Computed values

We ran r2SCAN on r2SCAN+rVV10 geometries on a C atom (in C8H24N4Ta; bonded to 3 H and N; one of 8 alike) of reacted Ta(NMe2)5 (split into C8H24N4Ta (on Ni and Si) and C2H6N (on Ni and Si)) on bare NiSi(010), in the setting Pnma, whose b is the shortest axis (coverage 0.44 per nm²) (remark: the thin slab distorts; the surface is metastable, as it has a lower form; other products may be lower; a charge-transfer final state, so the main line may lie higher) and found that its QTAIM charge of C in the presence of the core hole, including the hole's charge is -0.76 e and its core-hole-induced increase in the adsorbate's Bader electron count (overestimates CT) is 0.72.
When In on Hf's site next to interstitial H in monoclinic HfO2 (P21/c) (charge -1, spin 1/2, about C1 symmetry, nucleus: Hf with 7 O at 2.10 to 2.24 Å and 1 H at 2.38 Å, with the most spin) is calculated with HSE (remark: hardly checked against measurements for such a metal; this charge is never the stable one; the orbital term is left out, and may be large; the isotropic part lacks core polarization), the smallest-magnitude principal value of the ¹⁷⁷Hf hyperfine tensor is -0.47 MHz, the ¹⁷⁷Hf A-tensor eigenvalue of intermediate magnitude is -18.2 MHz and the largest-magnitude principal value of the ¹⁷⁷Hf hyperfine tensor is -26.8 MHz.